{"compound": "rhombohedral CsHg", "space_group": "R-3m, #166", "method": "r2SCAN+rVV10", "density [g/cm3]": 5.05, "cohesive energy per atom [eV per atom]": 0.99, "electronic DOS g(EF) [per eV per atom]": 0.586, "experiment": "CsHg (KHg type, triclinic, P-1): density 5.91 g/cm³"}
{"compound": "orthorhombic OsIr", "space_group": "Pmma, #51", "system": "(001) surface plane", "method": "DFT (r2SCAN)", "work function [eV]": 5.36}
{"compound": "trigonal BaZnO2", "space_group": "P3_121, #152", "method": "hybrid DFT (HSE06)", "calculated smallest direct gap [eV]": 4.00}
{"compound": "H3CO-Si(NH)-CH2-Si-H dimer configuration", "method": "VASP (PBE, initial state)", "Si 2p XPS shift of the right-hand atom [eV]": -0.03}
{"compound": "orthorhombic La2ZrSe5", "space_group": "Pnma, #62", "method": "hybrid DFT (HSE06)", "calculated band-gap energy [eV]": 1.42}
{"compound": "tetragonal KTaN2", "space_group": "I-42d, #122", "system": "(100) surface plane, different surface termination", "method": "r2SCAN+rVV10", "remark": "may be polar", "γ_surf [J/m²]": 2.29}
{"compound": "Lu2Co2I", "space_group": "P-6m2", "system": "face: (0 0 1)", "method": "DFT (r2SCAN)", "dominant facet family's share of the equilibrium crystal shape (ECS) area [%]": 62, "Wulff shape elongation": 1, "area fraction of {0001} facets in the Wulff shape [%]": 62}
{"compound": "rhombohedral OsRh3", "space_group": "R-3m, #166", "method": "DFT-PBE", "magnetic moment per atom [Bohr magnetons per atom]": 0.00}
{"compound": "H2Si(NMe2)2 precursor at a process temperature of 100 °C", "method": "B3LYP-D3(BJ)", "transition state energy ETS on the oxide surface [eV]": 0.18, "energy change for the reaction on oxide [eV]": -0.69}
{"compound": "UCu2Si2", "space_group": "I4/mmm", "method": "DFT (r2SCAN)", "density [g/cm3]": 8.80, "E_hull (compound itself excluded from the hull) [meV atom⁻¹]": -72, "cohesive energy per atom [eV per atom]": 4.95, "electronic DOS g(EF) [per eV per atom]": 0.44}
{"compound": "ThAsSe", "space_group": "P4/nmm", "method": "r2SCAN+rVV10", "cell volume per atom [Å3/atom]": 24.1}
{"compound": "2H-BP (thickness 5 µm, doping 1E17 cm⁻³)", "method": "DFT-PBEsol", "excess energy over the binary phases [meV atom⁻¹]": 7.2}